According to r2SCAN, CaMg2Zr3N6 (Fddd) has a binding energy of a hydrogen-like donor of 0.8 meV, an orbital radius of a hydrogen-like donor of 107.1 Å and a static permittivity that screens a point charge of 84.1.
According to r2SCAN+rVV10, CdTe (Pbca) has a binding energy of a hydrogen-like donor of 15.1 meV, an orbital radius of a hydrogen-like donor of 44.6 Å and a static permittivity that screens a point charge of 10.7.
At the r2SCAN+rVV10 level, Zn5In4As4Te5 (Cmc21) shows a binding energy of a hydrogen-like donor of 7.7 meV, an orbital radius of a hydrogen-like donor of 79.0 Å and a static permittivity that screens a point charge of 11.8.
According to r2SCAN, KTbS2 (R-3m) has a binding energy of a hydrogen-like donor of 100.32 meV, an orbital radius of a hydrogen-like donor of 6.7 Å and a static permittivity that screens a point charge of 11.1.
At the r2SCAN+rVV10 level, Y2MgTe4 (Fd-3m) shows a binding energy of a hydrogen-like donor of 30.3 meV, an orbital radius of a hydrogen-like donor of 18.4 Å and a static permittivity that screens a point charge of 13.0.
According to r2SCAN+rVV10, KLaHf2S6 (Pmc21) has a binding energy of a hydrogen-like donor of 14.6 meV, an orbital radius of a hydrogen-like donor of 15.1 Å and a static permittivity that screens a point charge of 31.8.
According to r2SCAN, Ba2ZnS3 (Pnma) has a binding energy of a hydrogen-like donor of 80.3 meV, an orbital radius of a hydrogen-like donor of 7.4 Å and a static permittivity that screens a point charge of 12.6.
According to r2SCAN, monoclinic HfO2 (P21/c) has a binding energy of a hydrogen-like donor of 133.5 meV, an orbital radius of a hydrogen-like donor of 3.2 Å and a static permittivity that screens a point charge of 17.5.